DFT-r2SCAN gives B_Al at the Al core of the perfect 60° dislocation in aluminum arsenide (AlAs) (space group F-43m, #216) (Burgers vector 1/2⟨110⟩, line along ⟨110⟩, glide plane (111), core structure: glide set, with a 5/7 ring and a single period, one defect per 16.1 Å of line) (remark: this method missed its lab check in Si) an E_b to the dislocation (E_b > 0 attractive), E_F − E_VBM = 0.4 eV of 1.04 eV and an E_b to the dislocation (E_b > 0 attractive), E_F − E_VBM = 1.21 eV of 1.05 eV. RPBE on PBEsol geometries predicts that substitutional V on the W site at the 1/2⟨111⟩ 71° mixed dislocation in tungsten (W) (space group Im-3m, #229) (b = 1/2⟨111⟩, line direction ⟨111⟩, slip plane (110), defect spacing of 8.2 Å along the line) (remark: the same calculation in r2SCAN missed its lab check) has a defect–dislocation binding energy, positive for attraction of 0.37 eV.